formula	case	theory	remark	smallest As-Ti spacing around the As solute [Å]	smallest As-Si spacing around the As solute [Å]	Bader charge of the As solute [e]	Voronoi polyhedral volume of the As solute atom [Å^3]
As replacing Si at the N-terminated wurtzite AlN(000-1)/C54 TiSi2(001) coincidence interface	energetically preferred site, 0.79 nm² of interface per solute atom, supercell of 4:9 surface unit cells, rotated 0.1°, strain on AlN 2.5% and 1.9%, cell setting with a shortest and c longest	r2SCAN	an idealized interface, with no sites tried inside the AlN	2.41	2.62	-1.06	15.1